DFT results

Compound; Method; Remark; Reaction threshold energy from thermochemistry at 0 K [eV]
gas-phase reaction e + Hf(SH)2 → SH⁺ + Hf(SH) + 2e; B2GP-PLYP-D3(BJ)//ωB97X-D3(BJ); "not checked against measurements; spin-contaminated"; 14.46